First-principles data

HgNa2F6 [P-31m] by DFT-r2SCAN => maximum local magnetic moment 0.60 Bohr magnetons, magnetization 0.00 T, magnetic energy difference ΔE = E_other − EFM (lowest-energy other order) -5 meV per magnetic atom
Ag5Fe3In2S10 [Pmm2] by DFT-r2SCAN => maximum local magnetic moment 3.47 Bohr magnetons, magnetization 0.00 T, magnetic energy difference ΔE = E_other − EFM (lowest-energy other order) -349 meV per magnetic atom
Pt3FeY2 [R-3m] by DFT-r2SCAN => maximum local magnetic moment 3.09 Bohr magnetons, magnetization 0.30 T, absolute spin polarisation at the Fermi level 1 %, magnetic energy difference ΔE = E_other − EFM (lowest-energy other order) 7 meV per magnetic atom
OsCrLaNaO6 [P21] by r2SCAN+U => maximum local magnetic moment 2.20 Bohr magnetons, magnetization 0.00 T, magnetic energy difference ΔE = E_other − EFM (lowest-energy other order) -183 meV per magnetic atom
MnCoCsS3 [C2221] by r2SCAN+rVV10 => maximum local magnetic moment 3.35 Bohr magnetons, magnetization 0.00 T
CuMn2LiAs2 [P4222] by DFT-r2SCAN => maximum local magnetic moment 4.01 Bohr magnetons, magnetization 0.00 T, magnetic energy difference ΔE = E_other − EFM (lowest-energy other order) -347 meV per magnetic atom
VBr2 (vanadium(II) bromide) [P-3m1] by r2SCAN+U+rVV10 => maximum local magnetic moment 2.57 Bohr magnetons, magnetization 0.00 T, magnetic energy difference ΔE = E_other − EFM (lowest-energy other order) -19 meV per magnetic atom
Fe2Mn4Cs3Sb6 [C2/m] by DFT-r2SCAN => maximum local magnetic moment 4.11 Bohr magnetons, magnetic energy difference ΔE = E_other − EFM (lowest-energy other order) -219.4 meV per magnetic atom
Fe3Mn4CaO12 [Im-3] by r2SCAN+U => maximum local magnetic moment 3.23 Bohr magnetons, magnetization 1.41 T, absolute spin polarisation at the Fermi level 100 %, magnetic energy difference ΔE = E_other − EFM (lowest-energy other order) 34 meV per magnetic atom
HfU3Sb5 [P63/mcm] by r2SCAN+rVV10 => maximum local magnetic moment 2.53 Bohr magnetons, magnetization 0.40 T, absolute spin polarisation at the Fermi level 65 %, magnetic energy difference ΔE = E_other − EFM (lowest-energy other order) 8 meV per magnetic atom
MnTaSb [F-43m] by DFT-r2SCAN => maximum local magnetic moment 1.77 Bohr magnetons, magnetization 0.21 T, absolute spin polarisation at the Fermi level 100 %, magnetic energy difference ΔE = E_other − EFM (lowest-energy other order) 57 meV per magnetic atom
CrLiAs [P4/nmm] by DFT-r2SCAN => maximum local magnetic moment 3.22 Bohr magnetons, magnetization 0.00 T, absolute spin polarisation at the Fermi level 0.0 %, magnetic energy difference ΔE = E_other − EFM (lowest-energy other order) -33 meV per magnetic atom
NbFeBr6 [C2/m] by r2SCAN+U (remark: the magnetic order is undecided) => maximum local magnetic moment 3.66 Bohr magnetons, magnetization 0.23 T, magnetic energy difference ΔE = E_other − EFM (lowest-energy other order) 0.2 meV per magnetic atom
FeTlSbBr6 [P-1] by r2SCAN+rVV10 (remark: the magnetic order is undecided) => maximum local magnetic moment 3.57 Bohr magnetons, magnetization 0.16 T, magnetic energy difference ΔE = E_other − EFM (lowest-energy other order) 0.0 meV per magnetic atom
CoLiSbO4 [P4122] by r2SCAN+U => maximum local magnetic moment 2.50 Bohr magnetons, magnetization 0.00 T, magnetic energy difference ΔE = E_other − EFM (lowest-energy other order) -6 meV per magnetic atom
AuMnTe2 [I-42d] by DFT-r2SCAN => maximum local magnetic moment 4.19 Bohr magnetons, magnetization 0.39 T, absolute spin polarisation at the Fermi level 100 %, magnetic energy difference ΔE = E_other − EFM (lowest-energy other order) 83 meV per magnetic atom
Fe2MnNi3O8 [Cm] by DFT-r2SCAN => maximum local magnetic moment 3.78 Bohr magnetons, magnetization 0.41 T, magnetic energy difference ΔE = E_other − EFM (lowest-energy other order) -163 meV per magnetic atom
NpUF9 [P422] by DFT-r2SCAN => maximum local magnetic moment 2.66 Bohr magnetons, magnetization 0.35 T, magnetic energy difference ΔE = E_other − EFM (lowest-energy other order) 1 meV per magnetic atom
VO(OH) (vanadium oxyhydroxide) [Pc] by r2SCANh => maximum local magnetic moment 1.49 Bohr magnetons, magnetization 0.00 T, magnetic energy difference ΔE = E_other − EFM (lowest-energy other order) -14 meV per magnetic atom
RbCoO2 [I-42d] by r2SCAN+rVV10 => maximum local magnetic moment 2.53 Bohr magnetons, magnetization 0.00 T, magnetic energy difference ΔE = E_other − EFM (lowest-energy other order) -302 meV per magnetic atom
Mn2CuTlTe3 [Amm2] by r2SCAN+rVV10 => maximum local magnetic moment 4.36 Bohr magnetons, magnetization 0.00 T, magnetic energy difference ΔE = E_other − EFM (lowest-energy other order) -57 meV per magnetic atom
NbMnO4 [C2/m] by r2SCAN+U => maximum local magnetic moment 3.33 Bohr magnetons, magnetization 0.00 T, magnetic energy difference ΔE = E_other − EFM (lowest-energy other order) -2 meV per magnetic atom
Mn11Co4O24 [Pmn21] by r2SCAN+U (remark: the magnetic order is undecided) => maximum local magnetic moment 4.00 Bohr magnetons, magnetization 0.72 T, magnetic energy difference ΔE = E_other − EFM (lowest-energy other order) -37 meV per magnetic atom
OsMgLi3O5 [C2/c] by DFT-r2SCAN => maximum local magnetic moment 1.25 Bohr magnetons, magnetization 0.00 T
Mn3Si4O12 [P4/nbm] by r2SCAN+U+rVV10 => maximum local magnetic moment 4.38 Bohr magnetons, magnetization 0.00 T, magnetic energy difference ΔE = E_other − EFM (lowest-energy other order) -0.9 meV per magnetic atom
CoMnO2 [Pna21] by r2SCAN+U => maximum local magnetic moment 4.01 Bohr magnetons, magnetization 0.46 T, magnetic energy difference ΔE = E_other − EFM (lowest-energy other order) -111 meV per magnetic atom
MoCs2Cl4 [P4/mmm] by DFT-HSE06 => maximum local magnetic moment 0.83 Bohr magnetons, magnetization 0.00 T
FeLiSe2 [Pna21] by DFT-r2SCAN => maximum local magnetic moment 3.50 Bohr magnetons, magnetization 0.00 T, magnetic energy difference ΔE = E_other − EFM (lowest-energy other order) -439 meV per magnetic atom
V3Zn2MgO8 [P-1] by r2SCAN+U => maximum local magnetic moment 1.48 Bohr magnetons, magnetization 0.00 T, magnetic energy difference ΔE = E_other − EFM (lowest-energy other order) -3 meV per magnetic atom
V5O12 [Imm2] by r2SCAN+U => maximum local magnetic moment 0.78 Bohr magnetons, magnetization 0.00 T, magnetic energy difference ΔE = E_other − EFM (lowest-energy other order) -27 meV per magnetic atom
K2PtSb [Cmcm] by r2SCAN+rVV10 => maximum local magnetic moment 0.13 Bohr magnetons, magnetization 0.05 T, absolute spin polarisation at the Fermi level 41 %, magnetic energy difference ΔE = E_other − EFM (lowest-energy other order) 16 meV per magnetic atom
NiCo2MnC [P4/mmm] by DFT-r2SCAN => maximum local magnetic moment 3.98 Bohr magnetons, magnetization 1.68 T, absolute spin polarisation at the Fermi level 11 %, magnetic energy difference ΔE = E_other − EFM (lowest-energy other order) 60 meV per magnetic atom